Calculated properties

Task: estimate the G0W0@ωB97X-D3(BJ)//ωB97X-D3(BJ) result for gaseous CoCl2(NH2) (name: amidodichlorocobalt) (remark: not checked against measurements).
Answer: binding energy of occupied level 25 counted down from the HOMO, degenerate levels counted once 24.8 eV, binding energy of occupied level 26 counted down from the HOMO, degenerate levels counted once 27.2 eV and binding energy of occupied level 27 counted down from the HOMO, degenerate levels counted once 28.2 eV

Task: estimate the G0W0@ωB97X-D3(BJ)//ωB97X-D3(BJ) result for gaseous Fe(chd)(CO)3 (name: tricarbonyl(1,3-cyclohexadiene)iron) (remark: not checked against measurements).
Answer: binding energy of occupied level 25 counted down from the HOMO, degenerate levels counted once 26.5 eV and binding energy of occupied level 26 counted down from the HOMO, degenerate levels counted once 34.5 eV